Calculated properties

Within MS0, the (110) surface of Ti2NbZn3 (P4/mmm) (7.9 Å film) (remark: doubtful: it includes the strain energy of another functional's geometry) is found to have a surface energy of 1.98 J/m2.
an orthorhombic Ti3GeC(110) slab (Cmcm, no. 63) (9.1 Å slab) was studied in LDA, where its density of states within about 0.2 eV of the Fermi level equals 0.855 states/eV per atom.
Within PBEsol, a neutral C-on-Al antisite in Hf2TaAlC3 (R3m) (28-atom cell) is found to have a density of states within about 0.4 eV of the Fermi level of 0.316 states/eV per atom.
Within PBEsol, the (11-20) surface of MgHg2ZnS4 (R3m) (8.0 Å film) is found to have an ionization energy of 5.96 eV.
Within HSE06, Zn_{Al} in tetragonal Y2Cu4AlGe3 (yttrium copper aluminum germanide) (P-4m2, no. 115) (1 in every 4 substituted) is found to have a density of states within about 0.4 eV of the Fermi level of 0.271 states/eV per atom.
Within HSE03, a (001)-oriented surface of tetragonal HfCo4Ge6 (hafnium cobalt germanide) (I-42m, no. 121) (12.8 Å slab) (remark: doubtful: it includes the strain energy of another functional's geometry) is found to have a surface energy of 1.40 J/m2.
The (001) surface of Ag3Sn4 (C2/m) (11.1 Å film) was studied in r²SCAN+SOC (remark: doubtful: it includes the strain energy of another functional's geometry), where its surface energy equals 0.59 J/m2.
Within r2SCAN, orthorhombic Ti5In2As (titanium indium arsenide) (Fmmm, no. 69) is found to have a density of states within about 0.4 eV of the Fermi level of 0.769 states/eV per atom.
Within PBEsol, a (11-20)-oriented surface of rhombohedral BaCaF2 (barium calcium fluoride) (R-3m, no. 166) (10.9 Å slab) (remark: doubtful) is found to have a work function of 2.13 eV.
Within optB88-vdW, tetragonal Y2TeSe (P4mm, no. 99) is found to have a density of states within about 0.4 eV of the Fermi level of 0.529 states/eV per atom.
The (100) surface of SrAg5In (I-4m2) (10.8 Å film) was studied in r2SCAN, where its mean distance to the nearest neighbour equals 2.834 Å, its distance between the film's outermost nuclei equals 9.858 Å and its shortest distance between two atoms equals 2.743 Å.
Within PBEsol, neutral H_{i} in tetragonal BaMg2Ag4 intermetallic (I4/mmm, no. 139) (28-atom simulation cell, with respect to the elemental phases) is found to have a formation energy of 0.08 eV.
Within HSE06, neutral B_{i} in monoclinic Hf4Zr3N8 (hafnium zirconium nitride) (C2/m, no. 12) (30-atom simulation cell, with respect to the elemental phases) (remark: doubtful: it includes the strain energy of another functional's geometry) is found to have a formation energy of 2.63 eV.
Within r2SCAN, monoclinic RuRhCo2Ni intermetallic (Cm, no. 8) is found to have a net magnetic moment of 1.15 μB/atom.
Neutral Va_{Ge} in trigonal HgGeTe (P3m1, no. 156) (27 atoms/cell) was studied in r2SCAN, where its density of states within about 0.4 eV of the Fermi level equals 0.264 states/eV per atom.
Within rev-vdW-DF2, a (100)-oriented surface of tetragonal BaGa3Al intermetallic (I4mm, no. 107) (9.1 Å slab) (remark: doubtful: it includes the strain energy of another functional's geometry) is found to have a surface energy of 0.82 J/m2.